Calculations on NiZnY2O6 (R-3) with r2SCAN+U yield a bulk over shear modulus of 2.99, a longitudinal sound speed of 6.31 km/s, a transverse sound speed of 3.03 km/s, a mean sound speed of 3.41 km/s, a Debye temperature of 461 K and a minimum lattice thermal conductivity of 1.4 W/(m K).

Calculations on TiSc3O6 (P-1) with r2SCAN+U yield a bulk over shear modulus of 2.71, a longitudinal sound speed of 8.35 km/s, a transverse sound speed of 4.16 km/s, a mean sound speed of 4.66 km/s, a Debye temperature of 612 K and a minimum lattice thermal conductivity of 1.8 W/(m K).

Calculations on FeTa3 (Pm-3n) with r²SCAN (remark: metallic, and in good metals electrons carry most of the heat) yield a bulk over shear modulus of 2.10, a longitudinal sound speed of 4.58 km/s, a transverse sound speed of 2.47 km/s, a mean sound speed of 2.76 km/s, a Debye temperature of 323 K and a minimum lattice thermal conductivity of 0.82 W/(m K).

Calculations on Al4BaSb2O12 (I4/m) with r²SCAN yield a bulk over shear modulus of 2.37, a longitudinal sound speed of 6.96 km/s, a transverse sound speed of 3.62 km/s, a mean sound speed of 4.05 km/s, a Debye temperature of 538 K and a minimum lattice thermal conductivity of 1.6 W/(m K).